{"compound": "MoIrCo₂", "space_group": "P4/mmm, No. 123", "system": "Co_Mo⁰, 32-atom cell, from the pure elements", "method": "DFT-PBEsol", "defect formation energy [eV]": 0.71}